Computed values

| compound | case | method | mean bond length ⟨r⟩ of the stretching bonds [Å] |
|---|---|---|---|
| hydroxylated (101) face of α-cristobalite SiO<sub>2</sub> with 4.9 OH nm⁻² present as single silanols | band of the O-H stretch of OH bonded to Si (one mode per cell) at the reacting site before the step Hf-O-H* + TiCl4 → Hf-O-TiCl3* + HCl (earlier: HfCl4 binds at O-H and loses Cl as HCl, then H2O replaces the grafted group's Cl with OH, releasing HCl (three times)), lateral cell size 1.6 nm² | DFT-PBEsol | 0.975 |